Simulation summary

1. CdS3Zn2 (space group P3m1, trigonal), zinc-site aluminum (Al_Zn) (site 2 of 4), 1 in every 12 substituted: PET-OMat-S (machine-learned potential) energy of substitution 0.12 eV
2. Sn2Si3Ge5 (space group I-4m2), Al substituting for Si (site 1 of 2), 1 in 9: r2SCAN (remark: doubtful: it includes the strain energy of another functional's geometry) energy of substitution 0.07 eV
3. As4SSe (space group P3m1, trigonal), selenium-site iodine (I_Se) (site 2 of 2), 1 in every 6 substituted: PBEsol (remark: doubtful: it includes the strain energy of another functional's geometry) energy of substitution -0.49 eV
4. CGe7 (space group P-43m, cubic), carbon-site nitrogen (N_C), 1 in every 4 substituted: PBE (remark: doubtful: it includes the strain energy of another functional's geometry) energy of substitution -0.53 eV
5. MgTe2Zn (space group R3m, rhombohedral), zinc-site aluminum (Al_Zn) (site 1 of 2), 1 in every 8 substituted: PET-OMat-S (machine-learned potential) energy of substitution 0.67 eV
6. GaBP2 (space group R3m), Zn substituting for Ga, 1 in 7: LDA energy of substitution 0.34 eV
7. Ga3AlO6 (space group R3), Ge substituting for Ga (site 1 of 3), 1 in 12: r2SCAN+rVV10 energy of substitution 3.39 eV
8. BrIIn2 (space group Amm2, orthorhombic), bromine-site chlorine (Cl_Br), 1 in every 6 substituted: PET-MAD-S 1.6 (machine-learned potential) energy of substitution -0.15 eV
9. NaScO2 (space group R-3m), Pb substituting for Na, under +4.5% of biaxial strain in the (0001) plane, 1 in 7: PBE (remark: doubtful: it includes the strain energy of another functional's geometry) energy of substitution 4.14 eV
10. O4SiSn (space group P2_1, monoclinic), tin-site germanium (Ge_Sn), 1 in every 6 substituted: SCAN (remark: doubtful: it includes the strain energy of another functional's geometry) energy of substitution -0.79 eV
11. trigonal Se, antimony on a lattice site (Sb_Se), 1 in every 27 substituted: PBE+D3(BJ) energy of substitution 0.03 eV
12. GeSi15 (space group Amm2, orthorhombic), silicon-site indium (In_Si) (site 4 of 8), 1 in every 30 substituted: PBE (remark: doubtful: it includes the strain energy of another functional's geometry) energy of substitution 1.30 eV
13. wolframite NiO4W, nickel-site gallium (Ga_Ni), 1 in every 4 substituted: PBE energy of substitution -1.85 eV
14. N2NbTa (space group P-6m2, hexagonal), niobium-site zirconium (Zr_Nb), 1 in every 9 substituted: PET-OMAD-S (machine-learned potential) energy of substitution -0.70 eV
15. CdHgTe2 (space group P3m1, trigonal), mercury-site indium (In_Hg), 1 in every 9 substituted: PBE+D3 (remark: doubtful: it includes the strain energy of another functional's geometry) energy of substitution -0.20 eV
16. B4MoV (space group Pmmm, orthorhombic), vanadium-site titanium (Ti_V), 1 in every 4 substituted: PBE (remark: doubtful: it includes the strain energy of another functional's geometry) energy of substitution -1.16 eV
17. MoS4Sn (space group Pmmn, orthorhombic), sulfur-site arsenic (As_S) (next to 2 Mo and 1 Sn), 1 in every 16 substituted: PET-OMat-S (machine-learned potential) (remark: doubtful: it includes the strain energy of another functional's geometry) energy of substitution 0.94 eV
18. cristobalite-like BO4P, phosphorus-site silicon (Si_P), 1 in every 5 substituted: r2SCAN (remark: doubtful) energy of substitution 1.57 eV
19. TiNiSi2 (space group Pmmm), Hf substituting for Ti, 1 in 8: r2SCAN (remark: doubtful: it includes the strain energy of another functional's geometry) energy of substitution 0.43 eV
20. GeSi6 (space group Cm), C substituting for Ge (site 2 of 2), 1 in 6: r2SCAN energy of substitution 1.09 eV
21. Te6O11Br2 (space group Cmcm), Bi substituting for Te (3-fold site), 1 in 12: r2SCAN+D3(BJ) energy of substitution 0.30 eV
22. PtSeTe (space group Cm, monoclinic), selenium-site sulfur (S_Se) (site 2 of 3), 1 in every 9 substituted: PET-OMAD-S (machine-learned potential) energy of substitution 0.14 eV
23. Al4As2InP3 (space group Imm2, orthorhombic), aluminum-site germanium (Ge_Al) (site 3 of 4), 1 in every 12 substituted: r2SCAN energy of substitution 2.32 eV
24. orthorhombic BCr, chromium-site copper (Cu_Cr), 1 in every 12 substituted: MACE-MPA-0 (machine-learned potential) energy of substitution 2.29 eV